First-principles data

When an atomically thin sheet of InScTe₃ is calculated with DFT (PBEsol) (remark: doubtful), the electron affinity is 4.78 eV.